compound  symmetry  case  functional  remark  ⁹¹Zr dipolar hyperfine term T (A∥ = a_iso + 2T) [MHz]
monoclinic ZrO₂  P2₁/c  magnesium at the zirconium position neighboring nitrogen at the oxygen position (MgZr–NO), charge 0, spin 1/2, on the O site with 3 Zr at a mean 2.09 Å, about C1 symmetry, nucleus: Zr with 6 O at 2.11 to 2.22 Å and 1 N at 2.24 Å, 2.24 Å from the atom with the most spin  HSE06 hybrid DFT  the isotropic part lacks core polarization  0.71